Computed values

Within hybrid DFT (HSE06), the (001) face of YSnF7 (P21/c, no. 14) (F-terminated, with F, F (out of SnF), Sn (out of SnF) and 2 F beneath, from the bulk band edges) is found to have an ionisation energy of 12.42 eV.